First-principles data

Formula & Space group & Case & Method & E$_{surf}$ [J/m²] \\
\hline
C11b FeAl$_{2}$ (110) & - & 10.5 Å thin film & PET-OMAD-S+D3(BJ) (machine-learned potential) & 2.6 \\
In3Al2P4Sb & Cm & (010) surface, 4.1 Å film & DFT-PBEsol & 0.6 \\